DFT results

When the (10-10) surface of Y3Rh2NiIn3 (P-62m) (6.4 Å film) is calculated with HSE, the calculated electronic band gap is 0.00 eV. When a (100) slab of orthorhombic ordered Ta0.5Nb0.5N (No. 44) (4.3 Å thick layer) is calculated with HSE, the calculated electronic band gap is 0.00 eV. We ran r²SCAN on orthorhombic ZrPt2Si2 (No. 69) and found that its calculated electronic band gap is 0.00 eV. We ran HSEsol on a (010) slab of orthorhombic Ag3InSn2 (No. 63) (8.5 Å thick layer) and found that its calculated electronic band gap is 0.00 eV. When a (110) slab of rock-salt scandium monoselenide (No. 225) (3.8 Å thick layer) is calculated with DFT-LDA, the calculated electronic band gap is 0.00 eV. We ran N12-SX on tetragonal Rb2CuAuCl6 (No. 139) and found that its calculated electronic band gap is 1.41 eV. When a (11-20) slab of rhombohedral La2Y3 (No. 166) (3.6 Å thick layer) is calculated with HSE12, the calculated electronic band gap is 0.00 eV. When a (10-10) slab of trigonal MgSc2SnO6 (No. 164) (5.8 Å thick layer) is calculated with HSEsol, the calculated electronic band gap is 2.86 eV. We ran HSE on tetragonal ordered PuOI0.75Cl0.25 (No. 107) (remark: doubtful) and found that its calculated electronic band gap is 1.59 eV. When AgAlSeSO8 (Cm) is calculated with DFT-LDA, the calculated electronic band gap is 2.48 eV. When a (11-20) slab of hexagonal Pt2Zn4AlSi (No. 187) (4.2 Å thick layer) is calculated with HSE, the calculated electronic band gap is 0.00 eV. When a (001) slab of monoclinic La2Rh2Zn (No. 15) (7.7 Å thick layer) is calculated with optB88-vdW, the calculated electronic band gap is 0.00 eV.